formula, symmetry, system, method, remark, result
hexagonal molybdenum disilicide (MoSi2), "P6_222, hexagonal", "C40 phase, under uniaxial tensile stress along [0001]", r²SCAN, "treated as a metal, though r2SCAN gives it a small gap; past the first instability in r2SCAN", relative change in volume ΔV/V0 under 15% tensile strain 9.0 %; relative change in volume ΔV/V0 under 17.5% tensile strain 10.9 %; relative change in volume ΔV/V0 under 20% tensile strain 12.8 %; relative change in volume ΔV/V0 under 22.5% tensile strain 14.8 %; relative change in volume ΔV/V0 under 25% tensile strain 16.8 %; relative change in volume ΔV/V0 under 27.5% tensile strain 18.8 %
NiSi2, Fm-3m, "fluorite-type structure, in tension along [110], other stresses relaxed", r²SCAN, -, relative change in volume ΔV/V0 under 15% tensile strain 6.6 %
germanium (Ge), "Fd-3m, cubic", "ordered substitutional alloy with P occupying 1/16 of the Ge sites, electrically neutral F-43m cell of Ge15P, shear loading along [11-2] on (111), fully relaxed apart from the imposed shear", r²SCAN, -, volumetric strain at a shear strain of 21% -1.8 %; volumetric strain at a shear strain of 24.5% -2.2 %; volumetric strain at a shear strain of 28% -2.7 %; volumetric strain at a shear strain of 31.5% -3.4 %; volumetric strain at a shear strain of 35% -4.2 %; volumetric strain at a shear strain of 38.5% -4.9 %
gallium arsenide (GaAs), "F-43m, cubic", "ordered substitutional alloy with Cd occupying 1/8 of the Ga sites, electrically neutral F-43m cell of Ga7CdAs8, shear loading along [11-2] on (111), fully relaxed apart from the imposed shear", r²SCAN, -, volumetric strain at a shear strain of 21% -1.1 %; volumetric strain at a shear strain of 24.5% -1.5 %; volumetric strain at a shear strain of 28% -1.9 %; volumetric strain at a shear strain of 31.5% -2.5 %; volumetric strain at a shear strain of 35% -3.1 %; volumetric strain at a shear strain of 38.5% -3.8 %
ruthenium (Ru), "P6_3/mmc, hexagonal", "ordered substitutional alloy with Os occupying 1/16 of the Ru sites, P-6m2 Ru15Os cell, zero net charge, [0001] tensile loading, transverse and shear stresses relaxed", r²SCAN, -, relative change in volume ΔV/V0 under 10.4% tensile strain 6.6 %; relative change in volume ΔV/V0 under 10.9% tensile strain 6.9 %; relative change in volume ΔV/V0 under 12.5% tensile strain 7.8 %; relative change in volume ΔV/V0 under 15% tensile strain 9.1 %
cubic trinickel silicide (Ni3Si), "Pm-3m, cubic", "L1_2 phase, under uniaxial tensile stress along [111]", r²SCAN, past the first instability in r2SCAN, relative change in volume ΔV/V0 under 25% tensile strain 16.9 %; relative change in volume ΔV/V0 under 27.5% tensile strain 18.9 %
cubic hafnium nitride (HfN), "Fm-3m, cubic", "tensile loading in the [111] direction, uniaxial stress state", r²SCAN, -, relative change in volume ΔV/V0 under 15% tensile strain 7.4 %; relative change in volume ΔV/V0 under 17.5% tensile strain 9.1 %
rhombohedral gallium oxide (Ga2O3), "R-3c, rhombohedral", "α-Al2O3 structure type, shear plane (0001), shear direction [-1100], other σij = 0", r²SCAN, -, volumetric strain at a shear strain of 1.4% 0.0 %; volumetric strain at a shear strain of 3.5% 0.1 %; volumetric strain at a shear strain of 7% 0.4 %; volumetric strain at a shear strain of 10.5% 0.9 %; volumetric strain at a shear strain of 14% 1.7 %
AlSb, F-43m, "in tension along [100], other stresses relaxed", r²SCAN, -, relative change in volume ΔV/V0 under 1% tensile strain 0.4 %; relative change in volume ΔV/V0 under 2.5% tensile strain 0.9 %; relative change in volume ΔV/V0 under 5% tensile strain 2.0 %; relative change in volume ΔV/V0 under 7.5% tensile strain 3.0 %; relative change in volume ΔV/V0 under 10% tensile strain 4.2 %; relative change in volume ΔV/V0 under 12.5% tensile strain 5.5 %
cubic silicon carbide (SiC), "F-43m, cubic", "isotropic in-plane tensile strain, (111) orientation, out-of-plane lattice spacing optimized", r²SCAN, -, volume strain εV at 24% in-plane biaxial strain 49.5 %; volume strain εV at 26% in-plane biaxial strain 54.0 %
cubic niobium nitride (NbN), "Fm-3m, cubic", under hydrostatic tension, r²SCAN, "in r2SCAN the structure is unstable, or nearly so, even before it's strained", ΔV/V0 at an average linear strain of 0.8% 2.4 %; ΔV/V0 at an average linear strain of 2% 6.1 %; ΔV/V0 at an average linear strain of 4% 12.5 %; ΔV/V0 at an average linear strain of 6% 19.1 %; ΔV/V0 at an average linear strain of 8% 26.0 %; ΔV/V0 at an average linear strain of 10% 33.1 %
cubic zinc telluride (ZnTe), "F-43m, cubic", "sheared along [1-10] on (111), cell otherwise free to relax", r²SCAN, -, volumetric strain at a shear strain of 42% -5.0 %; volumetric strain at a shear strain of 45.5% -5.7 %